Compound & Symmetry & Case & Theory & Magnetic moment per atom [μ_B/atom] \\
\hline
BaTi3O6 & R32 & - & RPBE & 0.20 \\
RbFeCl3 & P63/mmc, no. 194 & - & PBEsol & 0.80 \\
CdGd$_{2}$P$_{2}$ & Cmc2$_{1}$ & - & PBE+U & 0.00 \\
Fe$_{3}$CrO$_{6}$ & R3 & - & r2SCAN & 0.20 \\
SmBCO (Cu$_{3}$SmBa$_{2}$O$_{7}$) & - & -3% (001) biaxial strain & HSE06 & 0.38 \\
Fe2SnPb & P-6m2 & - & PBEsol & 0.95 \\
cubic CsMnF3 & Pm-3m & on the lattice of CsCdF3 & PBE+U & 1.00 \\
Mo$_{6}$NdSe$_{8}$ & R-3 & - & PBEsol & 0.23 \\